Computed values

At the harmonic transition-state theory on rev-vdW-DF2 level, the reaction Ti(CH3CH(CH3)O)(NH2)* → Ti(CH3CH(CH3)O)(NH)* + H* on N/Ti-terminated TiN(100) (remark: this method missed its lab check on barriers; the barrier may be too low, as DFT didn't follow the whole path) shows a decadic logarithm of the forward rate coefficient in s⁻¹ at 200 °C of 5.5, a decadic logarithm of the forward rate coefficient in s⁻¹ at 300 °C of 6.8, a decadic logarithm of the forward rate coefficient in s⁻¹ at 400 °C of 7.7 and a log10 of the site-normalized backward rate constant in s⁻¹ at unit coverages, 300 °C of 11.7.
At the harmonic transition-state theory on r2SCAN+rVV10//rev-vdW-DF2 level, the reaction MoO2Br2* + Al* → MoO2Br* + AlBr* on Mo(321) (remark: the same calculation in rev-vdW-DF2 missed its lab check on barriers; the barrier may be too low, as DFT didn't follow the whole path) shows a log10 of the forward rate coefficient in s⁻¹ per surface site at 200 °C, for unit coverages of the reactants of 6.3, a log10 of the forward rate coefficient in s⁻¹ per surface site at 300 °C, for unit coverages of the reactants of 7.5, a log10 of the forward rate coefficient in s⁻¹ per surface site at 400 °C, for unit coverages of the reactants of 8.3 and a log10 of the site-normalized backward rate constant in s⁻¹ at unit coverages, 300 °C of 6.1.
At the harmonic transition-state theory on r2SCAN+rVV10//rev-vdW-DF2 level, MoO(NH$_{3}$)Cl$_{4}$*-to-MoO(HCl)(NH$_{2}$)Cl$_{3}$* conversion on Mo/N-terminated beta-Mo$_{2}$N(001) (remark: the same calculation in rev-vdW-DF2 missed its lab check on barriers) shows a decadic logarithm of the forward rate coefficient in s⁻¹ at 200 °C of -4.8, a decadic logarithm of the forward rate coefficient in s⁻¹ at 300 °C of -2.0 and a decadic logarithm of the forward rate coefficient in s⁻¹ at 400 °C of 0.0.
At the harmonic transition-state theory on rev-vdW-DF2 level, the step in which adsorbed IrCl₃ and adsorbed Zn react to give adsorbed IrCl₂ and adsorbed ZnCl on Ir(111) (remark: this method missed its lab check on barriers; the saddle is only one stage's, and another may be higher; DFT didn't follow the whole path) shows a log10 of the forward rate coefficient in s⁻¹ per surface site at 200 °C, for unit coverages of the reactants of 11.8, a log10 of the forward rate coefficient in s⁻¹ per surface site at 300 °C, for unit coverages of the reactants of 11.9 and a log10 of the forward rate coefficient in s⁻¹ per surface site at 400 °C, for unit coverages of the reactants of 12.0.
At the harmonic transition-state theory on rev-vdW-DF2 level, the Langmuir–Hinshelwood step Al(CH$_{3}$)(a) + H(a) → Al(a) + CH$_{4}$(a) on the (211) face of Rh (remark: this method missed its lab check on barriers) shows a log10 of the forward rate coefficient in s⁻¹ per surface site at 200 °C, for unit coverages of the reactants of 0.2, a log10 of the forward rate coefficient in s⁻¹ per surface site at 300 °C, for unit coverages of the reactants of 2.3, a log10 of the forward rate coefficient in s⁻¹ per surface site at 400 °C, for unit coverages of the reactants of 3.8 and a log10 of the site-normalized backward rate constant in s⁻¹ at unit coverages, 300 °C of 4.3.
At the harmonic transition-state theory on rev-vdW-DF2 level, *SiF$_{3}$I → *SiF$_{2}$I + *F on t-MoSi$_{2}$(112) (tetragonal phase, Si-terminated) (remark: this method missed its lab check on barriers; only an estimate, as no saddle converged) shows a decadic logarithm of the forward rate coefficient in s⁻¹ at 200 °C of 4.7, a decadic logarithm of the forward rate coefficient in s⁻¹ at 300 °C of 6.0, a decadic logarithm of the forward rate coefficient in s⁻¹ at 400 °C of 6.9, a log10 of the site-normalized backward rate constant in s⁻¹ at unit coverages, 300 °C of -3.5 and a log10 of the reaction probability per incident gas molecule at 300 °C of -7.3.
According to harmonic transition-state theory on optB88-vdW//rev-vdW-DF2, adsorbed SiCH₃ + adsorbed H → adsorbed CH₄ + adsorbed Si over Cu(111) (remark: the same calculation in rev-vdW-DF2 missed its lab check on barriers; only an estimate, as no saddle converged) has a log10 of the forward rate coefficient in s⁻¹ per surface site at 200 °C, for unit coverages of the reactants of -8.8, a log10 of the forward rate coefficient in s⁻¹ per surface site at 300 °C, for unit coverages of the reactants of -5.1, a log10 of the forward rate coefficient in s⁻¹ per surface site at 400 °C, for unit coverages of the reactants of -2.5 and a log10 of the site-normalized backward rate constant in s⁻¹ at unit coverages, 300 °C of -4.0.
According to harmonic transition-state theory on r2SCAN+rVV10//rev-vdW-DF2, the reaction Nb(cyclo[CCHCHCHCH])(Cp)* → Nb(Cp)* + cyclo[CCHCHCHCH]* on Si-terminated NbSi2(10-12) (remark: the same calculation in rev-vdW-DF2 missed its lab check on barriers; the barrier may be far too high, as the path may not begin at the reactant's lowest pose) has a decadic logarithm of the forward rate coefficient in s⁻¹ at 200 °C of 5.4, a decadic logarithm of the forward rate coefficient in s⁻¹ at 300 °C of 6.9 and a decadic logarithm of the forward rate coefficient in s⁻¹ at 400 °C of 7.9.
At the harmonic transition-state theory on rev-vdW-DF2 level, cyclo[CCCCHCH]* → CCHCHCC* on the Al-terminated (100) slab of RuAl (remark: this method missed its lab check on barriers) shows a decadic logarithm of the forward rate coefficient in s⁻¹ at 200 °C of -2.3, a decadic logarithm of the forward rate coefficient in s⁻¹ at 300 °C of 0.4, a decadic logarithm of the forward rate coefficient in s⁻¹ at 400 °C of 2.4 and a log10(k$_{rev}$/s⁻¹) at 300 °C of 4.7.
At the harmonic transition-state theory on r2SCAN+rVV10//rev-vdW-DF2 level, the elementary step BBB* + * → B2* + B* on TaSi$_{2}$(10$\bar{1}$2) with Si termination (remark: the same calculation in rev-vdW-DF2 missed its lab check on barriers; the surface itself rearranges; the saddle has no imaginary mode on a rigid slab) shows a decadic logarithm of the forward rate coefficient in s⁻¹ at 200 °C of 7.8, a decadic logarithm of the forward rate coefficient in s⁻¹ at 300 °C of 8.7 and a decadic logarithm of the forward rate coefficient in s⁻¹ at 400 °C of 9.3.
According to harmonic transition-state theory on optB88-vdW//rev-vdW-DF2, the elementary step AlH(CH$_{3}$O)* + * → Al(CH$_{3}$O)* + H* on Al$_{3}$Ta(110) with Al termination (remark: the same calculation in rev-vdW-DF2 missed its lab check on barriers; the saddle is mainly another motion than the bond's breaking) has a decadic logarithm of the forward rate coefficient in s⁻¹ at 200 °C of 3.9, a decadic logarithm of the forward rate coefficient in s⁻¹ at 300 °C of 5.5, a decadic logarithm of the forward rate coefficient in s⁻¹ at 400 °C of 6.6 and a log10 of the site-normalized backward rate constant in s⁻¹ at unit coverages, 300 °C of 13.1.
At the harmonic transition-state theory on r2SCAN+rVV10//rev-vdW-DF2 level, the reaction Al(CH3)3Cl* → Al(CH3)2Cl* + CH3* on Al-terminated Al3Ti(110) (remark: the same calculation in rev-vdW-DF2 missed its lab check on barriers) shows a decadic logarithm of the forward rate coefficient in s⁻¹ at 200 °C of 8.2, a decadic logarithm of the forward rate coefficient in s⁻¹ at 300 °C of 8.8 and a decadic logarithm of the forward rate coefficient in s⁻¹ at 400 °C of 9.3.
At the harmonic transition-state theory on optB88-vdW//rev-vdW-DF2 level, the loss of one H atom from adsorbed AlHBr to the Al/Sc-terminated Al$_{3}$Sc(111) surface, leaving AlBr* and H* (remark: the same calculation in rev-vdW-DF2 missed its lab check on barriers) shows a decadic logarithm of the forward rate coefficient in s⁻¹ at 200 °C of 8.8, a decadic logarithm of the forward rate coefficient in s⁻¹ at 300 °C of 9.6, a decadic logarithm of the forward rate coefficient in s⁻¹ at 400 °C of 10.1 and a log10 of the site-normalized backward rate constant in s⁻¹ at unit coverages, 300 °C of 8.6.
At the harmonic transition-state theory on optB88-vdW//rev-vdW-DF2 level, the reaction AlH2(EtCp)* → AlH(EtCp)* + H* on Al/Ni-terminated NiAl(110) (remark: the same calculation in rev-vdW-DF2 missed its lab check on barriers; no saddle, as the path falls straight to the products) shows a decadic logarithm of the forward rate coefficient in s⁻¹ at 200 °C of 11.0, a decadic logarithm of the forward rate coefficient in s⁻¹ at 300 °C of 11.1, a decadic logarithm of the forward rate coefficient in s⁻¹ at 400 °C of 11.2, a log10 of the site-normalized backward rate constant in s⁻¹ at unit coverages, 300 °C of 10.6 and a log10 of the reaction probability per incident gas molecule at 300 °C of 0.0.
At the harmonic transition-state theory on optB88-vdW//rev-vdW-DF2 level, the reaction chd* → cyclo[CH2CHCHCHCHCH]* + H* on Si-terminated C49-TiSi2(021) (axes a < c < b) (chd: 1,3-cyclohexadiene) (remark: the same calculation in rev-vdW-DF2 missed its lab check on barriers) shows a decadic logarithm of the forward rate coefficient in s⁻¹ at 200 °C of 4.3, a decadic logarithm of the forward rate coefficient in s⁻¹ at 300 °C of 5.9, a decadic logarithm of the forward rate coefficient in s⁻¹ at 400 °C of 7.0 and a log10 of the reaction probability per incident gas molecule at 300 °C of -1.0.
According to harmonic transition-state theory on rev-vdW-DF2, the reaction cyclo[CH(O)CHCHCHCHCH]* → C6H6* + O* on Ru(10-15) (remark: this method missed its lab check on barriers) has a decadic logarithm of the forward rate coefficient in s⁻¹ at 200 °C of 7.7, a decadic logarithm of the forward rate coefficient in s⁻¹ at 300 °C of 8.7, a decadic logarithm of the forward rate coefficient in s⁻¹ at 400 °C of 9.4 and a log10 of the site-normalized backward rate constant in s⁻¹ at unit coverages, 300 °C of -4.4.